At the CCSD(T)//ωB97X-D3(BJ) level, the gas-phase ion-pair formation e⁻ + SnMe2F2 → SnMe2F⁺ + F⁻ + e⁻ (remark: not checked against measurements) shows a thermochemical threshold energy at 0 K of 9.02 eV.

At the ωB97M-V//ωB97X-D3(BJ) level, the gas-phase dissociative electron attachment e⁻ + IrH2Cl → IrH2⁻ + Cl (remark: not checked against measurements; unsure, as CCSD(T) disagrees; a ground state's spin is unsure) shows a thermochemical threshold energy at 0 K of 2.68 eV.

According to B2GP-PLYP-D3(BJ)//ωB97X-D3(BJ), dissociative electron capture by gaseous WOCl to give WO + Cl⁻ (remark: not checked against measurements; a ground state's spin is unsure) has a thermochemical threshold energy at 0 K of 0.96 eV.

At the PBE0-D3(BJ)//ωB97X-D3(BJ) level, the gas-phase dissociative ionization e⁻ + C2F3I → CFI⁺ + CF2 + 2 e⁻ (parent molecule: trifluoroiodoethylene) shows a thermochemical threshold energy at 0 K of 13.16 eV.

According to CCSD(T)//ωB97X-D3(BJ), the gas-phase reaction e + ZrOCl$_{2}$ → ZrCl$_{2}$ + O⁺ + 2e (remark: not checked against measurements) has a thermochemical threshold energy at 0 K of 21.21 eV.

At the ωB97M-V//ωB97X-D3(BJ) level, the gas-phase dissociative ionization e⁻ + LaCl2(NCO) → LaCl2⁺ + NCO + 2 e⁻ (remark: not checked against measurements) shows a thermochemical threshold energy at 0 K of 11.16 eV.

At the PBE0-D3(BJ)//ωB97X-D3(BJ) level, O⁻ formation from gaseous SO(OH) by electron-induced ion-pair dissociation, leaving S(OH)⁺ (remark: not checked against measurements) shows a thermochemical threshold energy at 0 K of 12.96 eV.

According to r2SCAN-D4//ωB97X-D3(BJ), the gas-phase dissociative electron attachment e⁻ + InPhCl2 → InCl2 + Ph⁻ (remark: not checked against measurements) has a thermochemical threshold energy at 0 K of 1.95 eV.

According to PBE0-D3(BJ)//ωB97X-D3(BJ), dissociative electron capture by gaseous WI$_{5}$ to give WI$_{4}$ + I⁻ (remark: not checked against measurements) has a thermochemical threshold energy at 0 K of -1.70 eV.

At the CCSD(T)//ωB97X-D3(BJ) level, Cl⁻ formation from gaseous ReO$_{2}$Cl$_{2}$ by electron-induced ion-pair dissociation, leaving ReO$_{2}$Cl⁺ (remark: not checked against measurements; some of this molecule's thresholds have a large triples correction) shows a thermochemical threshold energy at 0 K of 9.36 eV.

According to r2SCAN-D4//ωB97X-D3(BJ), the gas-phase dissociative ionization e⁻ + SiH3(iPr) → SiH2(iPr) + H⁺ + 2 e⁻ (remark: not checked against measurements) has a thermochemical threshold energy at 0 K of 17.34 eV.

According to CCSD(T)//ωB97X-D3(BJ), the ionizing electron–molecule collision e + Os(OH) → OH + Os⁺ + 2e in the gas phase (remark: not checked against measurements; includes a large, rough spin-orbit shift) has a thermochemical threshold energy at 0 K of 11.85 eV.